Simulation summary

Task: estimate the r2SCAN result for β-zirconium molybdate ([010] axis strained uniaxially by -0.8%).
Answer: calculated band gap 3.33 eV

Q: What does r2SCAN50+SOC give for monoclinic CaAsPN4 in Cc?
A: The calculated band gap is 7.57 eV.

Task: estimate the AM05 result for triclinic Na2ScInI4Br2 in P-1.
Answer: calculated band gap 1.80 eV

Task: estimate the BEEF-vdW result for tetragonal intermetallic Mg4AuAl in I422.
Answer: calculated band gap 0.00 eV

Q: What does r2SCAN give for Mg3AgCu2 in P4/mmm?
A: The calculated band gap is 0.00 eV.

Task: estimate the r2SCAN result for TiAlO3 in R-3 (-0.5% biaxial strain in the (0001) plane).
Answer: calculated band gap 0.00 eV

Task: estimate the r2SCAN+rVV10 result for trigonal intermetallic La2Zn3NiAl2 in P3m1.
Answer: calculated band gap 0.00 eV

Task: estimate the DD-RSH-CAM result for MgZnHfTiN4 in P2/m.
Answer: calculated band gap 2.06 eV